Computed values

DFT (r2SCAN) gives S substituting for Al at the coincidence interface of IrAl(110) with O-terminated α-quartz SiO2(0001) (one solute atom per 1.27 nm², matched at 10:6 surface cells, rotated by 0°, SiO2 strained by 1.4% and -0.6%) (remark: not checked against measurements; an idealized interface, with no sites tried inside the SiO2; the partner has distorted; the host has moments that may be an artifact; the conductor would break within itself first; the fracture surfaces are metastable; the bare oxygen-rich face may have a lower form) a ΔEFS of a substitutional solute, bulk IrAl site to IrAl fracture surface (negative if bound) of -6.20 eV. LC-ωPBE + transition-state theory with a kT/h prefactor gives the •Si≡Si3 defect near the HfSiO4/Si(001) interface (0.6 Å into the Si from interface 1, the upper (001) face of Si against HfSiO4, total charge 0, reaction: Si• + H2S → Si-SH + H) (remark: one path at one site in one model; a route with other bond changes is lower; the released atom ends up bonded, not free; an end point may not be fully relaxed; more than one step, with one saddle converged; not checked against measurements) a log10 of the reverse-reaction rate per second with zero-point vibrational energy correction, 125 °C of 8.7 and a log10 of the reverse-reaction rate per second with zero-point vibrational energy correction, 400 °C of 10.7. r²SCAN+rVV10 gives the band of the symmetric Ir-O stretch of OH bonded to two Ir (one mode per cell) at the reacting site after the step RuCp2 → C10H9Ru* + H* (RuCp2 dissociates at a C-H bond of a ring) on Ir(111), with a quarter layer of O in fcc hollows (2×2) (A_cell = 1.0 nm²) (remark: the product may have lower forms) a mean bond length ⟨r⟩ of the stretching bonds of 2.140 Å and a Cartesian force constant of the bonded pair projected onto the bond axis of 4.9 eV/Å². HISS predicts that an O vacancy with 2 N in place of 2 O beside it near the interface of amorphous SiO2 on β-Ga2O3(-201) (1.0 Å on the β-Ga2O3 side of interface 1) (remark: one site in one model; a metastable level in HSE06; the defect moves or rebonds away from this site; includes a wider rearrangement of the stack; the same calculation in HSE06 missed its lab check) has a (+2/+1) charge transition level above the VBM of β-Ga2O3 of 2.49 eV. DD-PBE0 on HSE06 geometries predicts that a Ga_Zn-N_O pair in zincite (zinc(II) oxide) (charge +1, spin 1/2, about Cs symmetry, nucleus: Zn with 3 O at 1.93 to 1.94 Å and 1 N at 2.15 Å, 2.15 Å from the atom with the most spin) (remark: the isotropic part lacks core polarization) has an a_iso(⁶⁷Zn) of -26.7 MHz and an axial component (A∥ − A_iso)/2 of the ⁶⁷Zn hyperfine tensor of 8.98 MHz. rev-vdW-DF2 on r²SCAN+rVV10 geometries gives the reaction As-Se + H2 → As-H + H-Se of one molecule with one As-Se bond in As2Se3 glass (one site chosen for a low-lying TS, d(As–Se) = 2.44 Å, ∠As–Se–As = 84°, 3 Se on the attacked As, 2 As on the leaving Se) (remark: the same calculation in r2SCAN+rVV10 missed its lab check on reaction energies; a learned potential made the glass) a product-state energy with the free molecule plus empty glass as the zero of energy (negative = more stable) of 0.38 eV. hybrid DFT (HSE06) gives V_As near the HfO2/GaAs(110) interface (IF 1, upper (110) GaAs face against HfO2, depth 5.0 Å in GaAs, NN: 4 Ga) (remark: one site in one model; the defect moves or rebonds away from this site; this method missed its lab check) an effective correlation energy U (negative for negative-U behavior), charge state -1 of 0.56 eV and an effective correlation energy U (negative for negative-U behavior), charge state -2 of -0.58 eV. ωB97X-D3(BJ) predicts that the reaction MoO2F2 + CH3CH(CH3)OH → MoO2(CH3CH(CH3)O)F + HF in the gas phase has a d(Mo–O) of the new bond in the first product of 1.84 Å, a first-product Mayer bond order for the newly created Mo–O bond of 0.95, a q_Mo (Hirshfeld, product 1) of 1.02 e, an interatomic distance R(H-F) of the newly created bond in the second product of 0.93 Å and a MBO(H–F) for the new bond in the second product of 0.97. RPBE gives the W monomer on Ru(0001) with a quarter of the first-layer atoms replaced by Cr (remark: not checked against measurements; the added element's arrangement is assumed) a minimum activation energy for surface diffusion by hopping of 0.874 eV. hybrid DFT (HSE06) gives a Ga_Si-H_i pair in alpha-quartz silicon dioxide (P3221) (energetically preferred configuration in each charge state) (remark: the pair may not be bound; not checked against measurements) a (2-/0) charge transition level above the VBM of 6.49 eV, a pressure derivative of the (0/-2) level position above the valence-band maximum of 34 meV/GPa and a pressure derivative of the (0/-2) level depth below the conduction-band minimum of 71 meV/GPa. hybrid DFT (HSE06) gives an O vacancy with 2 Al in place of 2 Hf beside it near the interface of amorphous HfO2 on amorphous SiO2 (1.2 Å into the amorphous HfO2 from interface 1) (remark: one site in one model; this method missed its lab check) an isotropic 177Hf hyperfine parameter at the most spin-polarized atom in charge state -1 of 73.2 MHz. optB86b-vdW on r²SCAN geometries predicts that Be migration by the interstitial mechanism in CoSi2 (Fm-3m) (remark: not checked against measurements) has a barrier to long-range 3D migration of 2.16 eV and a dissolution energy of Be at the rate-limiting saddle point (reference: bulk beryllium) of 2.87 eV.